Calculated properties

* thermally activated atomic layer deposition of CoSi2 on the Si termination of CoSi2(111) by alternating exposure to Co[MeC(NiPr)2]2 and then SiH2I2, doses: 10 Pa for 2 s then 100 Pa for 10 s, with 5 s purges, iPr-amd: N,N'-diisopropylacetamidinate: a mean-field microkinetic model on rev-vdW-DF2 (worse than guessing on published processes) (remark: this model missed its lab check; growth from the precursor alone may be false; the precursor already loosens a ligand as it lands; the model has no sink for the precursor's carbon, so any that stays limits growth; saturation is unsure, as dense layers rebuild the surface; no growth of CoSi2, with solid C favoured; that may be false, as this functional puts deposition too far uphill) net Co deposition per ALD cycle at 100 °C 0.00 atoms/nm², net Si deposition per ALD cycle at 100 °C 0.00 atoms/nm²
* CoCl2/SiH3CH3 thermal ALD of CoSi (CoCl2 dosed first) on Co/Si-terminated CoSi(100), doses: 10 Pa for 2 s then 100 Pa for 10 s, with 5 s purges: a mean-field microkinetic model on rev-vdW-DF2 (worse than guessing on published processes) (remark: this model missed its lab check; growth from the precursor alone may be false; some by-products' volatility is assumed; saturation is unsure, as dense layers rebuild the surface; self-limited growth, off the film's composition, with solid C favoured; the amount may depend on the film's assumed reach) net Co deposition per ALD cycle at 300 °C 11 atoms/nm², net Si deposition per ALD cycle at 300 °C 22 atoms/nm², net Co deposition per ALD cycle at 400 °C 12 atoms/nm², net Si deposition per ALD cycle at 400 °C 24 atoms/nm²